Simulation summary

A C atom (bonded to 3 H and N; one of 3 alike) of intact adsorbed NMe3 on fluorinated (1̄11) face of monoclinic-phase HfO₂ carrying 18.3 fluorine atoms per square nanometer (adsorbed at a surface density of 0.76 × 10¹⁴ per cm²) was studied in HSE06 ΔSCF on r2SCAN+rVV10 geometries (remark: not checked against measurements; the surface is metastable, as it has a lower form; a bond of the surface opens), where its core-level C 1s binding-energy shift (relative to C bonded to 3 H and N in gaseous NMe3) equals 0.84 eV.

A C atom (bonded to 2 O and C) of intact adsorbed acetic acid on bare a-Al₂O₃ (adsorbed at a surface density of 0.90 × 10¹⁴ per cm²) was studied in PBEsol ΔSCF on r2SCAN+rVV10 geometries (remark: not checked against measurements; one small patch, and a learned potential made the glass; at best metastable, as a reacted form is lower; less sure, as electrons probably drifted into a level that the hole pulls down), where its C 1s binding energy shift relative to C bonded to 2 O and C in gas-phase AcOH equals 0.42 eV.

A C atom (bonded to 3 H and C; one of 4 alike) of intact adsorbed Hf(OEt)4 on α-cristobalite SiO₂(101) slab with single (Q3) silanols at a coverage of 4.9 nm⁻² (adsorbed at a surface density of 0.61 × 10¹⁴ per cm²) was studied in HSE06 ΔSCF on r2SCAN+rVV10 geometries (remark: not checked against measurements; at best metastable, as a reacted form is lower), where its core-level C 1s binding-energy shift (relative to C bonded to 3 H and C in gaseous Hf(OEt)4) equals -0.27 eV.